First-principles data

PBE0-D3(BJ)//ωB97X-D3(BJ) predicts that vapor-phase (CF3)2CO splitting into neutral CF3CO and CF3 fragments (parent molecule: hexafluoroacetone) (remark: not checked against measurements) has a bond dissociation energy (BDE) at 0 K of 3.34 eV.
CCSD(T)//ωB97X-D3(BJ) predicts that the gas-phase dissociation SnH2(OH) → SnH(OH) + H (remark: not checked against measurements) has a bond dissociation energy (BDE) at 0 K of 1.47 eV.
ωB97M-V//ωB97X-D3(BJ) gives the gas-phase dissociation SiMe2F2 → SiMeF2 + CH3 (remark: not checked against measurements) a bond dissociation energy (BDE) at 0 K of 4.25 eV.
B2GP-PLYP-D3(BJ)//ωB97X-D3(BJ) gives the gas-phase dissociation CHCl2I → CHCl2 + I (remark: not checked against measurements) a bond dissociation energy (BDE) at 0 K of 1.83 eV.
r²SCAN-D4//ωB97X-D3(BJ) predicts that vapor-phase AlCl(OH) splitting into neutral AlCl and OH fragments (remark: not checked against measurements) has a bond dissociation energy (BDE) at 0 K of 3.62 eV.
ωB97M-V//ωB97X-D3(BJ) gives the gas-phase dissociation CoCl2(NMe3) → CoCl(NMe3) + Cl (remark: not checked against measurements) a bond dissociation energy (BDE) at 0 K of 3.77 eV.
ωB97M-V//ωB97X-D3(BJ) predicts that the gas-phase dissociation SnMe(CF3) → SnMe + CF3 (remark: not checked against measurements) has a bond dissociation energy (BDE) at 0 K of 2.53 eV.
PBE0-D3(BJ)//ωB97X-D3(BJ) gives the gas-phase dissociation C3F8 → i-C3F7 + F (parent molecule: octafluoropropane) (remark: not checked against measurements) a bond dissociation energy (BDE) at 0 K of 4.80 eV.
PBE0-D3(BJ)//ωB97X-D3(BJ) predicts that the gas-phase dissociation GeMe2(SiH3) → GeMe(SiH3) + CH3 (remark: not checked against measurements) has a bond dissociation energy (BDE) at 0 K of 2.31 eV.
r²SCAN-D4//ωB97X-D3(BJ) predicts that the reaction WCl2(g) → WCl(g) + Cl(g) (remark: not checked against measurements; a ground state's spin is unsure) has a bond dissociation energy (BDE) at 0 K of 4.55 eV.
PBE0-D3(BJ)//ωB97X-D3(BJ) gives the gas-phase dissociation MoCl3(OMe) → MoCl2(OMe) + Cl (remark: not checked against measurements) a bond dissociation energy (BDE) at 0 K of 3.39 eV.
r²SCAN-D4//ωB97X-D3(BJ) gives the gas-phase dissociation ZrCp(NMe2)3 → Zr(NMe2)3 + Cp (remark: not checked against measurements) a bond dissociation energy (BDE) at 0 K of 3.87 eV.